Q: What does CHGNet 0.3.0 (machine-learned potential) give for Cr3Si-type AlMo₃ (+1.5% isotropic strain within the (111) plane)?
A: The E_strain is 3.269 meV per atom and the average in-plane stress (σ_xx + σ_yy)/2 (tensile > 0) is 2.144 GPa.

Q: What does SG4 give for Zn₃Hg₃Se₄Te₂ [Cm, monoclinic] (+1.6% isotropic strain within the (100) plane)?
A: The E_strain is 2.710 meV per atom and the average in-plane stress (σ_xx + σ_yy)/2 (tensile > 0) is 1.020 GPa.

Task: estimate the PBEsol result for SnBi₄S₇ (tin bismuth sulfide) [Cm, monoclinic] (uniaxial [100] strain of -4.5%).
Answer: E_strain 5.373 meV per atom and axial stress under uniaxial loading (tensile positive) -1.673 GPa

Q: What does MACE-MPA-0+D3(BJ) (machine-learned potential) give for HgZnSSe [P3m1, trigonal] (biaxially strained by -4.5% in the (101̄0) plane, cell otherwise fixed)?
A: The E_strain is 49.43 meV per atom and the average in-plane stress (σ_xx + σ_yy)/2 (tensile > 0) is -7.874 GPa.

Q: What does BEEF-vdW give for intermetallic VCrPt₆ [P4/mmm, tetragonal] (+1.5% isotropic strain within the (001) plane) (remark: doubtful)?
A: The E_strain is 5.461 meV per atom.

Task: estimate the PET-OMat-S (machine-learned potential) result for MoNi5Al4 [P4/mmm] (+0.5% biaxial strain in the (001) plane).
Answer: E_strain 0.209 meV per atom and average in-plane stress (σ_xx + σ_yy)/2 (tensile > 0) 0.552 GPa

Q: What does MACE-MPA-0 (machine-learned potential) give for Sc₂InGaO₆ (scandium indium gallium oxide) [R3, rhombohedral] (+1.5% [112̄0] uniaxial strain, lateral dimensions fixed)?
A: The E_strain is 2.299 meV per atom and the axial stress under uniaxial loading (tensile positive) is 4.107 GPa.

Q: What does EAM (force field) give for intermetallic Ti₂W₅ [C2/m, monoclinic] (uniaxial [010] strain of -1.6%)?
A: The E_strain is 3.795 meV per atom and the axial stress under uniaxial loading (tensile positive) is -4.649 GPa.

Q: What does vdW-DF-cx give for Sn₃S (tin sulfide) [Pmm2, orthorhombic] (+3% isotropic strain within the (001) plane)?
A: The E_strain is 14.05 meV per atom and the average in-plane stress (σ_xx + σ_yy)/2 (tensile > 0) is 2.593 GPa.

Q: What does GFN1-xTB (tight binding) give for intermetallic TaPd₇ [I4/mmm, tetragonal] (+3% isotropic strain within the (110) plane)?
A: The E_strain is 20.05 meV per atom and the average in-plane stress (σ_xx + σ_yy)/2 (tensile > 0) is 6.846 GPa.

Q: What does PET-OMat-S (machine-learned potential) give for Hf5RhRu4 [P4/mmm] (+2% biaxial strain in the (001) plane)?
A: The E_strain is 15.52 meV per atom and the average in-plane stress (σ_xx + σ_yy)/2 (tensile > 0) is 7.168 GPa.

Task: estimate the r²SCAN result for SiGeO₄ [I4̄, tetragonal] ([100], [001] shear strain component = +5.4%).
Answer: E_strain 3.352 meV per atom and shear stress 1.291 GPa

Task: estimate the PET-OMAD-S (machine-learned potential) result for BiInO3 [Pna21] (+1.6% uniaxial strain along [010]).
Answer: E_strain 1.325 meV per atom and axial stress under uniaxial loading (tensile positive) 1.942 GPa

Task: estimate the SG4 result for MgPbSn₂Se₄ (magnesium lead tin selenide) [P2/m, monoclinic] ([100], [010] shear strain component = +3.6%).
Answer: E_strain 2.879 meV per atom and shear stress 1.019 GPa

Q: What does PET-OMat-S (machine-learned potential) give for Sn₂Al₂AgLiSe₈ [Imm2, orthorhombic] (uniaxial [001] strain of +0.5%)?
A: The E_strain is 0.056 meV per atom and the axial stress under uniaxial loading (tensile positive) is 0.147 GPa.

Task: estimate the r²SCAN result for MgGeN₂ [R3̄m, rhombohedral] (uniaxial [11̄00] strain of +0.5%).
Answer: E_strain 0.305 meV per atom and axial stress under uniaxial loading (tensile positive) 2.052 GPa

Q: What does SevenNet-l3i5 (machine-learned potential) give for SrNi₂P₂ (strontium nickel phosphide) [I4/mmm, tetragonal] (+1.2% isotropic strain within the (110) plane)?
A: The E_strain is 1.093 meV per atom and the average in-plane stress (σ_xx + σ_yy)/2 (tensile > 0) is 0.857 GPa.

Q: What does PET-OMAD-S+D3(BJ) (machine-learned potential) give for GaS (gallium sulfide) [R3̄m, rhombohedral] (uniaxial [112̄0] strain of +2.4%)?
A: The E_strain is 3.530 meV per atom and the axial stress under uniaxial loading (tensile positive) is 2.233 GPa.

Task: estimate the rev-vdW-DF2 result for AlGa₃Se₃S [P3m1, trigonal] (-0.75% isotropic strain within the (0001) plane).
Answer: E_strain 1.165 meV per atom and average in-plane stress (σ_xx + σ_yy)/2 (tensile > 0) -0.874 GPa

Task: estimate the SevenNet-0 (machine-learned potential) result for Co₂RuGeSi₂ [Amm2, orthorhombic] (+2% [001] uniaxial strain, lateral dimensions fixed).
Answer: E_strain 3.851 meV per atom and axial stress under uniaxial loading (tensile positive) 5.060 GPa

Task: estimate the r²SCAN result for beta-HgS [F-43m] (-2.4% uniaxial strain along [111]).
Answer: E_strain 2.815 meV per atom and axial stress under uniaxial loading (tensile positive) -1.427 GPa

Task: estimate the HSE06 result for Y4Au3Zn [P4/mmm] (-3% biaxial strain in the (001) plane) (remark: doubtful).
Answer: E_strain 19.35 meV per atom

Task: estimate the r²SCAN result for PtIrGe₂Si₂ [R3̄m, rhombohedral] (+1.2% isotropic strain within the (0001) plane) (remark: doubtful).
Answer: E_strain 2.413 meV per atom

Task: estimate the PET-OMat-S+D3(BJ) (machine-learned potential) result for Rb₂PdH₆ (rubidium palladium hydride) [Fm3̄m, cubic] (-1% isotropic strain within the (001) plane).
Answer: E_strain 0.271 meV per atom and average in-plane stress (σ_xx + σ_yy)/2 (tensile > 0) -0.269 GPa